Calculated properties

| Compound | Symmetry | Case | Method | Result |
|---|---|---|---|---|
| rhombohedral KLiBi2O6 | R32 | in the KLiNb2O6 lattice | PBEsol | mean distance to the nearest neighbour 2.027 Å; mean distance from the Bi site to its 6 nearest neighbours 2.048 Å |
| monoclinic Sr2HfRuO6 | C2/m | +3% (001) biaxial strain | r²SCAN | lattice constant a 10.09 Å; lattice constant b 5.823 Å; lattice constant c 5.637 Å; density 6.899 g/cm³; mean distance to the nearest neighbour 2.127 Å; shortest distance from Sr to its first shell of neighbours 2.581 Å |